formula & space group & method & result \\
\hline
Ti$_3$GeO$_8$ & C222 & r2SCAN (on a learned potential's structures, which DFT didn't relax again where its forces were small, with any size correction from that potential's own relaxations) & diffusion barrier of interstitial copper along the most favourable path 0.851 eV \\
RaLaAlO4 & P212121 & DD-RSH-CAM with spin-orbit coupling & calculated excess of the smallest direct bandgap over the fundamental bandgap at the DD-RSH-CAM level 0.00 eV \\